Calculations on the bond scission of adsorbed CH3C(CH3)OH that gives CH3C(CH2)OH* and H* on molybdenum (110) with harmonic transition-state theory on r2SCAN+rVV10//rev-vdW-DF2 (remark: the same calculation in rev-vdW-DF2 missed its lab check on barriers) yield a log10 of the forward rate constant in s⁻¹ (200 °C) of 10.8, a log10 of the forward rate constant in s⁻¹ (300 °C) of 11.2, a log10 of the forward rate constant in s⁻¹ (400 °C) of 11.5 and a log10 of the backward rate constant in s⁻¹ (300 °C, per site at unit coverages) of 2.3.